- Mo₃VMgN₆(11-24) slab (P-6c2): PBEsol surface energy σ 2.30 J m⁻²
- Ir₈Ni₈Sc₆Si₇(111) slab (Fm-3m), spin polarization neglected: r2SCAN surface energy σ 1.85 J m⁻²
- OsTaC(001) slab (P4/nmm): r2SCAN surface energy σ 1.90 J m⁻²
- RuSb₂O₆(110) slab (P4₂/mnm): r2SCAN surface energy σ 0.52 J m⁻²